DFT results

DFT-PBE run on selenium in P3₁21, at 4.5 GPa finished: enthalpy relative to the C2/m structure = -78.92 meV/atom
RPBE run on alumina in R3m, at 7.5 GPa (remark: doubtful: it includes the strain energy of another functional's geometry) finished: enthalpy relative to the C2/m structure = 51.81 meV/atom